Calculated properties

r2SCAN+rVV10 predicts that the short-circuited W(110)/Pca2_1-Hf0.5Zr0.5O2(001)/W(110) heterostructure (8 cation planes thick, ordered alloy, bcc W strained to fit the film, abrupt single-domain model, polarization counted from cubic fluorite, with Nb in place of all the outermost cations and 1/2 O added for each outermost cation at its top interface, polarized toward the top interface, at the interface that the polarization points away from) (remark: not checked against measurements) has a distance from the film's outermost cations to the electrode's first plane of 2.79 Å, a buckling of the electrode's first plane of 0.22 Å, a Bader charge of the nearer half of the electrode of 3.20 e/nm², a mean Bader charge of the film's outermost O of -1.26 e and a greatest height of the film's O beyond its outermost cations of 1.48 Å.